Calculations on the etch step (*Si)GeBr3 + H(g) → *Si• + GeHBr3(g) (H• breaking the last Ge-Si back bond, from the Ge side) on Si(111) with one H on each top Si atom (surface unit cell of 1.15 nm²) with RPBE//r2SCAN+rVV10 (remark: not checked against measurements) yield an adsorption energy before reaction (negative if bound) of 0.07 eV and an energy of reaction between the separated reactants and the separated products of -1.30 eV.